Task: estimate the r2SCAN result for interstitial F in monoclinic HfO$_2$ (P2$_1$/c) (μ$_{tot}$(q = 0) = 1 μB, μ$_{tot}$(q = -1) = 0 μB, q = -1 in a metastable atomic configuration) (remark: the host also self-traps holes; from an extrapolated curve; such barriers missed their lab check, and real ones can be far lower).
Answer: ΔE$_b$ for hole capture, q = -1 (classical, from potential energy curves along the configuration coordinate) 0.02 eV and Marcus activation energy for hole capture by the defect in charge state -1 0.04 eV

Q: What does DD-r2SCAN give for Mg on Si's site in 4H-SiC (P63mc) (on the quasi-cubic site of Si, net spin 1 μB at charge -1 and 0 μB at charge -2) (remark: such barriers missed their lab check, and real ones can be far lower)?
A: The classical barrier for electron capture at charge state -1 (configuration-coordinate diagram) is 1.58 eV, the electron capture barrier from Marcus theory (initial charge state -1) is 2.04 eV and the Marcus activation energy for hole capture by the defect in charge state -2 is 0.53 eV.

Q: What does DD-r2SCAN give for a Zn dopant on a Si site in alpha-quartz SiO$_2$ (total magnetization (μB): 0 for q = 0, 1 for q = -1) (remark: a lower electronic state was found; one vibration describes it poorly; from an extrapolated curve; such barriers missed their lab check, and real ones can be far lower)?
A: The classical barrier for electron capture at charge state 0 (configuration-coordinate diagram) is 0.07 eV.

Q: What does r2SCAN give for interstitial C in wurtzite AlN (P6$_3$mc) (total magnetization (μB): 0 for q = +4, 1 for q = +3) (remark: one charge is never the lowest (negative U); the same atoms are lower as another defect; an unsure charge correction; such barriers missed their lab check, and real ones can be far lower)?
A: The ΔE$_b$ for hole capture, q = +3 (classical, from potential energy curves along the configuration coordinate) is 0.13 eV and the Marcus activation energy for hole capture by the defect in charge state +3 is 0.11 eV.

Task: estimate the DD-r2SCAN result for interstitial C in α-Al2O3 (R-3c) (net spin 0 μB at charge +4 and 1 μB at charge +3, in a metastable form at charge +4) (remark: the same atoms are lower as another defect; an unsure charge correction; such barriers missed their lab check, and real ones can be far lower).
Answer: ΔE$_b$ for hole capture, q = +3 (classical, from potential energy curves along the configuration coordinate) 0.05 eV and Marcus activation energy for hole capture by the defect in charge state +3 0.02 eV

Task: estimate the HSE06 result for a Zn dopant on a La site in hexagonal La$_2$O$_3$ (P$\bar{3}$m1) (total magnetization (μB): 1 for q = -2, 0 for q = -3) (remark: one charge is never the lowest (negative U); such barriers missed their lab check, and real ones can be far lower).
Answer: classical barrier for electron capture at charge state -2 (configuration-coordinate diagram) 0.03 eV and electron capture barrier from Marcus theory (initial charge state -2) 0.03 eV

Q: What does r2SCAN give for a vacancy of O in monoclinic ZrO2 (P21/c) (on the O site with 3 Zr neighbours at a mean 2.09 Å, net spin 1 μB at charge +1 and 0 μB at charge 0, in a metastable form at charge 0) (remark: such barriers missed their lab check, and real ones can be far lower)?
A: The classical barrier for electron capture at charge state +1 (configuration-coordinate diagram) is 0.00 eV and the electron capture barrier from Marcus theory (initial charge state +1) is 0.00 eV.

Task: estimate the HSE06 result for a complex of a Sc dopant on a Ga site and a Ga vacancy defect in wurtzite GaN (total magnetization (μB): 3 for q = 0, 2 for q = -1) (remark: the spin is unsure; from an extrapolated curve; such barriers missed their lab check, and real ones can be far lower).
Answer: ΔE$_b$ for hole capture, q = -1 (classical, from potential energy curves along the configuration coordinate) 0.68 eV

Task: estimate the DD-r2SCAN result for an Au dopant on a Si site in β-Si$_3$N$_4$ (μ$_{tot}$(q = -1) = 0 μB, μ$_{tot}$(q = -2) = 1 μB, q = -2 in a metastable atomic configuration) (remark: the spin is unsure; a lower electronic state was found; such barriers missed their lab check, and real ones can be far lower).
Answer: ΔE$_b$ for hole capture, q = -2 (classical, from potential energy curves along the configuration coordinate) 2.50 eV and Marcus activation energy for hole capture by the defect in charge state -2 1.11 eV

Q: What does HSE06 give for P on O's site in InGaZnO4 (P2/m) (with its cations ordered, on the O site with 3 In + 1 Zn neighbours at a mean 2.12 Å, net spin 0 μB at charge +7 and 1 μB at charge +6, in a metastable form at charge +6) (remark: it has rearranged away from the named sites; one charge is never the lowest (negative U); an unsure charge correction; from an extrapolated curve; such barriers missed their lab check, and real ones can be far lower)?
A: The classical barrier for electron capture at charge state +7 (configuration-coordinate diagram) is 0.01 eV, the electron capture barrier from Marcus theory (initial charge state +7) is 0.00 eV and the Marcus activation energy for hole capture by the defect in charge state +6 is 0.10 eV.

Task: estimate the r2SCAN result for a Bi dopant on an In site in bixbyite In$_2$O$_3$ (6-fold O-coordinated In site, mean distance 2.19 Å, total magnetic moment 1 μB for q = +1 and 0 μB for q = 0) (remark: the host also self-traps holes; such barriers missed their lab check, and real ones can be far lower).
Answer: ΔE$_b$ for hole capture, q = 0 (classical, from potential energy curves along the configuration coordinate) 0.10 eV and Marcus activation energy for hole capture by the defect in charge state 0 0.11 eV

Q: What does HSE06 give for an Al-vacancy complex in diamond cubic Si (Fd$\bar{3}$m) (total magnetization (μB): 0 for q = +1, 1 for q = 0) (remark: from an extrapolated curve; such barriers missed their lab check, and real ones can be far lower)?
A: The classical barrier for electron capture at charge state +1 (configuration-coordinate diagram) is 2.15 eV.

Task: estimate the HISS result for C on O's site in beta-Ga2O3 (C2/m) (on the O site with 3 Ga neighbours at a mean 1.87 Å, net spin 0 μB at charge 0 and 1 μB at charge -1) (remark: one vibration describes it poorly; such barriers missed their lab check, and real ones can be far lower).
Answer: classical barrier for electron capture at charge state 0 (configuration-coordinate diagram) 0.48 eV

Task: estimate the DD-r2SCAN result for a complex of a Si vacancy defect and interstitial F in zinc-blende SiGe (ordered alloy, total magnetic moment 1 μB for q = 0 and 2 μB for q = -1) (remark: the same atoms are lower as another defect; the spin is unsure; the carrier changes its orbital on the way; from an extrapolated curve; such barriers missed their lab check, and real ones can be far lower).
Answer: classical barrier for electron capture at charge state 0 (configuration-coordinate diagram) 0.38 eV and ΔE$_b$ for hole capture, q = -1 (classical, from potential energy curves along the configuration coordinate) 0.44 eV

Q: What does HSE06 give for interstitial H in Ge-I (total magnetization (μB): 0 for q = +1, 1 for q = 0) (remark: one charge is never the lowest (negative U); such barriers missed their lab check, and real ones can be far lower)?
A: The ΔE$_b$ for hole capture, q = 0 (classical, from potential energy curves along the configuration coordinate) is 2.21 eV.

Q: What does HISS give for Mo on C's site in C (Fd-3m) (net spin 0 μB at charge +2 and 1 μB at charge +1) (remark: the carrier changes its orbital on the way; such barriers missed their lab check, and real ones can be far lower)?
A: The ΔE$_b$ for hole capture, q = +1 (classical, from potential energy curves along the configuration coordinate) is 0.29 eV and the Marcus activation energy for hole capture by the defect in charge state +1 is 0.12 eV.

Q: What does HSE06 give for a Si vacancy defect in HfSiO$_4$ (I4$_1$/amd) (μ$_{tot}$(q = -3) = 1 μB, μ$_{tot}$(q = -4) = 0 μB, q = -3 in a metastable atomic configuration) (remark: one charge is never the lowest (negative U); an unsure charge correction; such barriers missed their lab check, and real ones can be far lower)?
A: The classical barrier for electron capture at charge state -3 (configuration-coordinate diagram) is 1.42 eV and the Marcus activation energy for hole capture by the defect in charge state -4 is 0.32 eV.

Task: estimate the HISS result for a Pt dopant on a Hf site in ZrHfO$_4$ (Pc) (μ$_{tot}$(q = -1) = 1 μB, μ$_{tot}$(q = -2) = 0 μB, q = -1 in a metastable atomic configuration) (remark: such barriers missed their lab check, and real ones can be far lower).
Answer: classical barrier for electron capture at charge state -1 (configuration-coordinate diagram) 1.01 eV and electron capture barrier from Marcus theory (initial charge state -1) 1.32 eV